Calculations on interstitial H in amorphous In-Nb oxide (In:Nb = 5:1) (mean over sites) with DD-PBE0 (remark: a learned potential made the glass; leaves out levels buried in the valence band, so may be too shallow) yield a filled Kohn-Sham level of H relative to the conduction band minimum (charge -1) of -3.01 eV.